DFT results

compound	method	remark	result
PdSn on diamond(110)	r2SCAN with HSE06 band edges	this method failed its lab check	Ec − EF at the interface 4.03 eV; EF − Ev at the interface 1.27 eV
W3Mn gate on amorphous Al2O3	r²SCAN	a learned potential made the glass; this method failed a lab check: effective work function on HfO₂	effective work function (EWF) 4.041 eV
I4/mmm NbGa3(001)/Cm B4C(010) stack	r2SCAN+rVV10 with HSE06 band edges	this method failed a lab check: a barrier's change between two metals on one substrate	Ec − EF at the interface 2.15 eV; EF − Ev at the interface 1.63 eV
amorphous PYO4 on InGaAs2	r2SCAN with hybrid band edges	a learned potential made the glass; this method failed its lab check	barrier height for electrons going from InGaAs2 to PYO4 4.321 eV; barrier height for holes going from InGaAs2 to PYO4 3.231 eV